| crystal | space group | system | method | remark | result | expt. |
|---|---|---|---|---|---|---|
| La<sub>2</sub>InSi<sub>2</sub> | #127 | Ge atom occupying a Si lattice site, site fraction 1/12 | r²SCAN+SOC | - | density of electronic states g(E) within roughly 0.4 eV on either side of the Fermi level 0.438 states/eV per atom | - |
| Hf4AlP | I422 | - | GGA-PBEsol | without LO-TO splitting | ω<sub>max</sub>(Γ) 362 cm⁻¹ | - |
| CaFe<sub>4</sub>Al<sub>8</sub> | #139 | neutral missing Al atom (10-fold site), 26-atom supercell | PBEsol+DMFT | - | largest long-lived d-shell local moment in the paramagnetic state 1.276 μB; largest equal-time local magnetic moment of any d shell 2.065 μB | - |
| ScAl<sub>5</sub>N<sub>6</sub> | #157 | - | GGA-PBEsol | doubtful | m<sub>h</sub>* (harmonic average over directions) 1.142 m_e | - |
| InAl3P4 | Cm | (010) surface, 5.9 Å film | GGA-PBEsol | - | specific surface energy 0.87 J/m2 | - |
| Au<sub>5</sub>Ag<sub>6</sub>Ga(001) slab | #71 | 17.9 Å thin film | MACE-MPA-0 (machine-learned potential) | - | specific surface energy 0.79 J/m2 | - |
| Sr<sub>2</sub>AgPdNi<sub>7</sub>Au | #187 | - | WC | - | density of electronic states g(E) within roughly 0.4 eV on either side of the Fermi level 1.190 states/eV per atom; spin polarization ratio near the Fermi energy -47.09 %; max. atomic spin moment m<sub>s</sub> 0.500 μB | - |
| rhombohedral BaTiO<sub>3</sub> | - | - | GGA-PBEsol | - | calculated largest energy gap near the Fermi level 2.237 eV; calculated E<sub>LUMO</sub> − E<sub>HOMO</sub> 2.237 eV | BaTiO3 (tetragonal, P4mm): band gap 3.2 eV (approximate) |
| Hf<sub>4</sub>SnSe<sub>9</sub>Te | #8 | isolated sheet, 1-layer | DFT-LDA | doubtful | workfunction 5.55 eV | - |
| KB<sub>3</sub>H<sub>8</sub> | #63 | - | HSE06 hybrid DFT | - | calculated largest energy gap near the Fermi level 7.017 eV; calculated E<sub>LUMO</sub> − E<sub>HOMO</sub> 7.017 eV | - |
| LuBi<sub>2</sub>O<sub>4</sub>At | #123 | Sn atom occupying a Bi lattice site, site fraction 1/8 | r²SCAN+rVV10 | doubtful: it includes the strain energy of another functional's geometry | substitution energy E<sub>sub</sub> 0.47 eV | - |
| half-Heusler TiPtGe | F-43m | - | DD-RSH-CAM | - | calculated largest energy gap near the Fermi level 1.331 eV; calculated E<sub>LUMO</sub> − E<sub>HOMO</sub> 1.331 eV | - |